ZrNb₂C₂ in Immm
functional: rVV10
remark: doubtful: it includes the strain energy of another functional's geometry
E_form: -0.6 eV atom⁻¹

HfCuGa in P-62m
functional: PET-OMat-S (machine-learned potential)
E_form: -0.4 eV atom⁻¹

In₈SeS₇ in R3m
functional: r²SCAN+D3(BJ)
E_form: -0.7 eV atom⁻¹

RhCo₂Ni in I4/mmm
functional: DFT-LDA
remark: doubtful: it includes the strain energy of another functional's geometry
E_form: 0.1 eV atom⁻¹

YHfPt₄Ga₂ in P6̄m2
functional: HSE06 hybrid DFT
remark: doubtful: it includes the strain energy of another functional's geometry
E_form: -1.2 eV atom⁻¹

Ga5As3Se3 in Pmm2
functional: HSE06 hybrid DFT
E_form: -0.6 eV atom⁻¹

W₂S₃Te in C2/m
functional: r²SCAN-L
remark: doubtful: it includes the strain energy of another functional's geometry
E_form: -0.7 eV atom⁻¹

ZrTa3Al2C2 in P3m1
functional: DFT (PBEsol)
E_form: -0.6 eV atom⁻¹

NaAgGa₂Te₄ in I4̄
functional: DFT-LDA
remark: doubtful: it includes the strain energy of another functional's geometry
E_form: -0.3 eV atom⁻¹

Ca₅Ir₃O₁₂ in P6̄2m
functional: vdW-DF-cx
remark: doubtful: it includes the strain energy of another functional's geometry
E_form: -2.2 eV atom⁻¹

Mn2FeCo in I4/mmm
functional: MACE-MPA-0 (machine-learned potential)
E_form: 0.0 eV atom⁻¹

La₄Zn₄SiGe₃ in C2
functional: MACE-MPA-0 (machine-learned potential)
E_form: -0.7 eV atom⁻¹